{"compound": "Bi2In2As3Br3", "system": "sheet", "method": "LDA", "calculated Eg (direct) [eV]": 0.683}
{"compound": "cubic BaSrFeBiSe6", "space_group": "F-43m", "method": "SCAN", "total magnetic moment per atom [μ_B/atom]": 0.42}